Compound  Space group  Case  Functional  Remark  Result
H-covered GaP(001)-2×2  -  reaction GaCH3(g) + H* → GaH(CH3)* (insertion in a surface bond) at a surface P atom, one H on each dimer, 1.18 nm² cell  HSE06-D3(BJ)//r2SCAN+rVV10  not checked against measurements  E_ads of the unreacted molecule (negative = bound) -0.93 eV; E_rxn (product vs. separated reactants) -1.80 eV
Se(SiMe3)2 adsorbed on bare Cu(111)  -  non-dissociative adsorption, θ = 0.67 nm⁻²  r2SCAN+rVV10  this method missed its lab check; at best metastable, as a reacted form is lower in r2SCAN+rVV10  Ead (negative values indicate attraction to the surface) -1.23 eV
SiClI2_ad → SiClI_ad + I_ad on δ-Ni2Si (100) (Ni-terminated, axes b < a < c)  -  -  RPBE//rev-vdW-DF2  not checked against measurements; a bond is so stretched that an adsorbate may be little more than its pieces; an adsorbate has partly split  ΔE of reaction with adsorbates at infinite separation -0.64 eV
F on O's site in amorphous In2O3  -  at an O site originally bonded to In at 2.05 Å, In at 2.11 Å, In at 2.20 Å, In at 2.23 Å, Fermi level at the conduction band minimum, against ½F2 and ½O2  hybrid DFT (HSE06)  a learned potential made the glass; not checked against measurements; one site in one model; the ion has left its site, so it's more like an interstitial near a neutral vacancy  defect formation energy, q = -1 0.84 eV
first transition state in the aqueous cleavage of the Ga-As bond of Ga(OH)2(H2O)-AsH2 (a cluster model of GaAs) by acetic acid  -  3 further explicit waters, etchant at 1 mol/L, a path on which the metal first binds the new group; at this point: 3 H transfers  ωB97M-V/SMD//B3LYP-D4  -  WBI(Ga–As_leaving) 0.78; IAO net charge q(Ga) of the central atom 1.15 e; leaving-arsenic IAO charge 0.09 e
amorphous InGaZnO4 (cooled at 270 K/ps)  -  Ga atom (bonded to 4 O; 2.35 Å from the defect) at interstitial H (charge -1; as H on metal; nearest metals Zn at 1.6 Å, In at 2.1 Å, Ga at 2.3 Å, Ga at 2.9 Å and Ga at 3.0 Å)  DFT (r2SCAN)  such values missed their lab check; a learned potential made the glass; usually not the lowest form at this charge  ⁷¹Ga QCC (C_Q) 18.0 MHz; EFG asymmetry parameter η 0.79
the gas-phase dissociative electron attachment e⁻ + CHF2I → CHF2⁻ + I  -  -  CCSD(T)//ωB97X-D3(BJ)  not checked against measurements  Eth (thermochemical, 0 K) 1.49 eV
an isolated pair of neutral Na and Ga atoms  -  lowest electronic state found, head-on collision, by centre-of-mass energy  scalar-relativistic Hartree-Fock  not checked against measurements  classical turning point at 1000 eV 0.4386 angstrom; classical turning point at 3000 eV 0.2887 angstrom
the reaction AlH2(hfac)* → AlH(hfac)* + H* on Ru(0001)  -  hfac: hexafluoroacetylacetonate  harmonic transition-state theory on RPBE//rev-vdW-DF2  -  base-10 logarithm of the forward reaction rate constant in s⁻¹ at 200 °C 12.8; base-10 logarithm of the forward reaction rate constant in s⁻¹ at 300 °C 12.8; base-10 logarithm of the forward reaction rate constant in s⁻¹ at 400 °C 12.8; log10(k_rev/s⁻¹) at 300 °C, per site at unit coverages 11.3; log10 of the reaction probability per incident gas molecule at 300 °C 0.0
the gas-phase reaction Pb(OMe)2 → PbH(OMe) + HCHO  -  -  CCSD(T)//ωB97M-V  not checked against measurements; the saddle lies below the separated products  one-step activation enthalpy at 298 K 126.9 kJ mol⁻¹
polar AbA BcB configuration of parallel bilayer WSe2  -  under a normal load of 8 GPa, stacking sequence read from the bottom, uppercase = anion  HSE06-D3(BJ) on r2SCAN+rVV10 geometries  not checked against measurements  out-of-plane potential difference (top minus bottom, in vacuum) -127.6 mV
face-centered cubic Ag  -  substitutional phosphorus atom  DFT (r2SCAN)  the same calculation in PBEsol missed its lab check  diagonal component of the isotropic elastic dipole tensor, P11 = P22 = P33 (positive for lattice expansion) -0.9 eV
Cu_6 cluster on α-cristobalite SiO2(101) (2.4 OSiMe3/nm², 2.4 OH/nm²)  -  most favorable adsorption geometry found, cluster unreacted with the surface  rev-vdW-DF2  the same calculation in r2SCAN+rVV10 missed its lab check; may include a change of the surface itself; an atom lies within the surface  formation energy per atom relative to the bulk metal 1.51 eV; Eb = (E_slab + n E_atom − E_cluster/slab)/n 2.09 eV; fragmentation energy into adsorbed clusters of 4 and 2 atoms 1.60 eV; fragmentation energy into adsorbed clusters of 3 and 3 atoms 2.75 eV
4H-SiC  P63mc, No. 186  boron substituting for carbon, 4H polytype, charge 0, spin 1/2, on the quasi-cubic site of C, about C1 symmetry, nucleus: Si with 3 C at 1.87 to 1.91 Å and 1 B at 1.97 Å, 1.97 Å from the atom with the most spin  DD-PBE0 on HSE06 geometries  the isotropic part lacks core polarization  ²⁹Si isotropic hyperfine coupling constant -12.5 MHz; anisotropic ²⁹Si hyperfine constant b (A∥ = a + 2b) -14.3 MHz
aqueous conversion of [Ca(C6H5O7)(H2O)5]⁻ (dodecahedral, singlet, ligand bound by 1 alcohol OH and 2 carboxyl O, protonated at coordinated alcohol O) to [Ca(C6H5O7)(H2O)3]⁻ (octahedral, singlet, ligand bound by 1 alcohol OH and 2 carboxyl O, protonated at coordinated alcohol O)  -  balanced by liquid water; ligand, in any protonation state: citrate  LC-ωPBE-D3(BJ)/SMD//B3LYP-D4 with no outer waters  not checked against measurements  ΔG° at 25 °C -9.2 kJ mol⁻¹
cubic RhAl  Pm-3m, No. 221  substitutional Sc on the Rh sublattice at an anti-phase boundary on (110), R = 1/2[1-11], after in-plane sliding away from the ideal structure  PBEsol on r2SCAN geometries  not checked against measurements  E_seg at the site nearest the fault plane, negative for binding -1.069 eV